First-principles data

Task: estimate the DFT (r2SCAN) result for tetragonal TaCo2Al (110) (P4/mmm) (slab thickness = 5.9 Å).
Answer: workfunction 4.53 eV

Q: What does DFT-PBE give for tetragonal NbNiAl2 (100) (I-4m2) (slab thickness = 7.6 Å)?
A: The workfunction is 4.01 eV.

Task: estimate the DFT (r2SCAN) result for the (111) surface of NiCu2 (Fm-3m) (9.3 Å film).
Answer: workfunction 5.11 eV

Task: estimate the DFT (r2SCAN) result for monoclinic Nb4CN (010) (P2_1/m) (slab thickness = 9.3 Å).
Answer: workfunction 3.43 eV

Task: estimate the DFT (r2SCAN) result for tetragonal IrPdGe (100) (P4/nmm) (slab thickness = 3.9 Å).
Answer: workfunction 5.02 eV

Q: What does DFT-PBEsol give for a freestanding sheet of ordered WTe0.75S1.25 (remark: doubtful)?
A: The workfunction is 4.95 eV.

Q: What does DFT (r2SCAN) give for the (001) surface of Ni2Cu3 (C2/m) (12.1 Å film)?
A: The workfunction is 4.49 eV.

Experiment gives Co (fcc, Fm-3m) a work function of 5 eV.
Task: estimate the DFT-PBE result for fcc cobalt metal (111) (slab thickness = 12.0 Å).
Answer: workfunction 5.06 eV